CsNdS2 [R-3m, rhombohedral] | r2SCAN+rVV10 | volume: 30.9 Å³ per atom
GeSiTe3 [P-31m, trigonal] | r2SCAN+rVV10 | volume: 29.0 Å³ per atom
MgCdZn2Te4 [I-42m, tetragonal] | r2SCAN+rVV10 | volume: 31.0 Å³ per atom
NaAlO2 [Pnma, orthorhombic] | r2SCAN+rVV10 | volume: 11.5 Å³ per atom
BaSc11Zr4N16 [I4/mmm, tetragonal] | r2SCAN | volume: 12.1 Å³ per atom
AgCd3Pd(PO4)3 [C2/c, monoclinic] | r2SCAN+rVV10 | volume: 12.6 Å³ per atom
MgZr2O5 [Cmcm] | HSE06 | volume: 13.4 Å³ per atom
K3TaSe4 [Pmn2_1, orthorhombic] | r2SCAN+rVV10 | volume: 37.6 Å³ per atom
YVRu2 [P4/mmm, tetragonal] | r2SCAN | volume: 16.4 Å³ per atom
Lu3TaO7 [P-1] | r2SCAN | volume: 12.4 Å³ per atom
MgHfSi2Te6 [R3] | r2SCAN | volume: 32.1 Å³ per atom
Mn(TeO4)(TeO3) [P-3, trigonal] | r2SCAN+U+rVV10 | volume: 14.1 Å³ per atom